Computed values

With rev-vdW-DF2, we obtain for NiI on the Al/Ni-terminated (110) surface of NiAl a d_min(Ni–Al), adsorbate Ni to surface Al of 2.28 angstrom, a shortest Ni(adsorbate)–Ni(surface) bond length of 2.40 angstrom, a d_min(I–Ni), adsorbate I to surface Ni of 2.69 angstrom and a Ni–I bond distance in the adsorbate of 2.45 angstrom.